When WFe2Al (P4/mmm) is calculated with DFT (r2SCAN), the formation enthalpy is 0.08 eV per atom.
When a neutral O interstitial in Hf2Zr2TaS10 (P-3m1) (45-atom cell, from the pure elements) is calculated with DFT (r2SCAN) (remark: doubtful: it includes the strain energy of another functional's geometry), the formation energy E_f is -0.65 eV.
We ran rev-vdW-DF2 on Au_Pt (next to 1 Al, 7 Pt and 4 Zn) in Pt5Zn2Al (Pbam) (1 of 20 replaced) (remark: doubtful: it includes the strain energy of another functional's geometry) and found that its energy of substitution is 0.29 eV.
We ran DFT-PBEsol on ErS (Fm-3m) (remark: not the ground state) and found that its mean Fermi speed is 0.580 10⁵ m/s, its spin polarization near EF is -94.68 % and its maximum local spin moment is 2.342 μB.
We ran DFT (r2SCAN) on neutral V_O (4-fold site) in lanthanum ytterbium oxide perovskite (40 atoms per supercell, pure elements as reference) (remark: doubtful: it includes the strain energy of another functional's geometry) and found that its formation energy E_f is 8.75 eV.
When neutral O_i in RaHfO3 (Pm-3m) (simulation box of 35 atoms) is calculated with DFT (r2SCAN), the net magnetic moment of the simulation cell (spin only) is 2 μB and the maximum local spin moment is 1.094 μB.
When a neutral Ba interstitial in Ba2Ga3Si (P-6m2) (24-atom cell) is calculated with PBEsol+D3, the DOS within ~0.4 eV of EF is 0.480 states/eV per atom.
We ran r²SCAN+SOC on Pt5Sn (C2/m) and found that its DOS within ~0.2 eV of EF is 0.709 states/eV per atom.
When the (100) surface of Ba2Sr2P2O (I4/mmm) (9.6 Å film) is calculated with hybrid DFT (HSE06) (remark: doubtful: it includes the strain energy of another functional's geometry), the surface energy γ is 0.66 J/m2.
When FrSnTe3 (P-1) is calculated with r²SCAN+D3(BJ)-ATM, the formation enthalpy is -0.57 eV per atom.
We ran DFT-PBEsol on LuBiO4(001) (P2/c) (5.4 Å thin film) and found that its surface energy γ is 1.08 J/m2.
When neutral Y_i in K2YBiS4 (P2/m) (simulation box of 32 atoms) is calculated with DFT (r2SCAN), the net magnetic moment of the simulation cell (spin only) is 1 μB and the maximum local spin moment is 0.306 μB.
When neutral Cl_Br (site 1 of 2) in SbBrCl3 (P1) (30 atoms per supercell, pure elements as reference) is calculated with DFT (LDA) (remark: doubtful: it includes the strain energy of another functional's geometry), the formation energy E_f is -0.10 eV.
When O_P (6-fold site) in MgFe6P4 (P-6m2) (1 of 12 replaced) is calculated with DFT (r2SCAN) (remark: doubtful: the cells may be in different spin or electronic states, so their differences needn't come from the stated change), the cell length a is 6.769 Å, the c-axis length is 3.355 Å, the ⟨dNN⟩ (dopant site, 6-fold coordination) is 2.321 Å and the relative change in mean atomic volume is 7.117 %.
When Cr_B in cubic boron nitride (1 of 27 replaced) is calculated with PBEsol+SOC, the net magnetic moment of the simulation cell (spin only) is 3 μB, the maximum local spin moment is 2.485 μB and the maximum on-site orbital magnetic moment (absolute value) is 0.018 μB.
We ran BEEF-vdW on Te_Se in a sheet of TaSe2 (tantalum diselenide) (1 of 24 replaced) and found that its WF is 5.63 eV.
We ran BEEF-vdW on Li_Cu (site 2 of 3) in Ca2MgCu4Ga3 (C222) (1 of 12 replaced) and found that its energy of substitution is 0.04 eV.
We ran hybrid DFT (HSE06) on neutral S_Se in Rb4SSe (P4/mmm) (48 atoms per supercell, pure elements as reference) and found that its formation energy E_f is 0.19 eV.
We ran rev-vdW-DF2 on HfZrTiSnS8 (P2/m) and found that its average volume per atom is 21.6 Å³/atom.
When the (100) surface of Mg2SnSiAs4 (I-4) (9.0 Å film) is calculated with DFT (LDA), the VBM depth below vacuum is 4.86 eV.
Experimentally, PbSnS2 (Pnma) has an optical gap of 1.05 eV. We ran HISS on PbSnS2 (P-3m1) and found that its calculated bandgap energy is 0.31 eV.
We ran DFT (r2SCAN) on layered perovskite distrontium ruthenate(001) (19.0 Å thin film) and found that its surface energy γ is 0.80 J/m2.
When Si_Al in BaCuZnAl (R3m) (1 of 8 replaced) is calculated with hybrid DFT (HSE06), the DOS within ~0.4 eV of EF is 0.443 states/eV per atom.
When Ba2HfO4(001) (I4/mmm) (13.3 Å thin film) is calculated with DFT-PBEsol, the surface energy γ is 0.58 J/m2.
We ran hybrid DFT (HSE06) on Mg3Ag4Al (I4/mmm) and found that its bulk elastic modulus is 73 GPa.
When Mg4Cd6Se3STe6 (C2) is calculated with DFT-PBEsol, the formation enthalpy is -0.62 eV per atom.
We ran DFT (r2SCAN) on Ga4Al3N3P4 (Cm) and found that its cell length a is 6.139 Å, its b is 3.545 Å and its c-axis length is 20.59 Å.
We ran DFT (r2SCAN) on As substituting for S (next to 1 Ga and 2 In) in InGaS2Se (Cm) (1 in 12) and found that its energy of substitution is 1.56 eV.
We ran DFT (r2SCAN) on the (100) surface of Zr2Ge (I4/mmm) (5.8 Å film) and found that its mean nearest-neighbor separation is 2.810 Å, its extent of the slab's atomic coordinates along the surface normal is 4.613 Å and its minimum distance between any two atoms is 2.714 Å.
We ran hybrid DFT (HSE06) on Y2CuAl3(11-20) (P3m1) (4.4 Å thin film) and found that its DOS within ~0.2 eV of EF is 0.609 states/eV per atom.
When BaMgIn3Ga (P3m1) is calculated with hybrid DFT (HSE06) (remark: doubtful: it includes the strain energy of another functional's geometry), the formation enthalpy is -0.32 eV per atom.
When neutral V_Al (site 4 of 4) in SrAl6HfO12 (C2) (40 atoms per supercell, pure elements as reference) is calculated with vdW-DF2 (remark: doubtful: it includes the strain energy of another functional's geometry), the formation energy E_f is 9.96 eV.